Computed values

NbCoSi in P4/nmm, (0 0 1)-oriented surface, thickness t = 6.2 Å by TM => WF 3.5 eV
Mo₃IrPt₂ in P2/m by PET-OMAD-S (machine-learned potential) => cell volume per atom 15 A^3/atom
TaSe₂ in P6̄m2, substitutional Pd impurity at the Ta site (PdTa) (site 1 of 3), 1/16 substitution by optB88-vdW (remark: doubtful: the cells may differ in a second way, such as a distortion that only some of them made, so their differences needn't come from the stated change) => density of states within about 0.4 eV of the Fermi energy 0.548 states/eV per atom
Li₄Ba₂SrCaBi₄ in C2/m by PBEsol => E_f -0.9 eV per atom
RbLi₂YCl₆ in R3̄, neutral native Y interstitial (Yᵢ), 40-site supercell by optPBE-vdW => net μ_spin per cell 1 μB, maximum site-projected spin moment 0.284 μB
NiSnBi in R3̄m, (112̄0)-oriented surface, thickness t = 8.5 Å by HSE06 => WF 4.4 eV
CsCaI3 in Cmcm, Te substituting for I (5-fold site), 1 in 18 by r2SCAN => substitution energy E_sub 2.2 eV
Y₅Si₃ in P6₃/mcm, substitutional La impurity at the Y site (LaY) (8-fold site), 1/20 substitution by r2SCAN+SOC => density of states within about 0.4 eV of the Fermi energy 0.570 states/eV per atom